DFT results

crystal; system; theory; remark; result
indium zinc oxide (amorphous, 2 In per 1 Zn); "O atom (bonded to 3 In and 1 Zn; 2.96 Å from the defect) at interstitial H (charge -1; as H on metal; nearest metals Zn at 1.8 Å, In at 1.9 Å, Zn at 2.3 Å, Zn at 2.9 Å and In at 3.5 Å)"; DFT (r2SCAN); "such values missed their lab check; a learned potential made the glass; usually not the lowest form at this charge"; "quadrupole coupling C_Q of ¹⁷O 3.07 MHz; field-gradient asymmetry η 0.70"
In-Ga-Zn oxide (amorphous, 2:1:2 metal atomic ratio); "O atom (bonded to 1 Ga and 2 Zn; 3.97 Å from the defect) at interstitial H (charge -1; as a hydroxyl; nearest metals Zn at 2.5 Å, In at 2.8 Å, In at 3.0 Å, In at 3.1 Å and Zn at 3.2 Å)"; LAK on r2SCAN geometries; "such values missed their lab check; a learned potential made the glass; metals trap two of the electrons, and in HSE06 such forms are almost never as stable as charge +1"; quadrupole coupling C_Q of ¹⁷O 3.92 MHz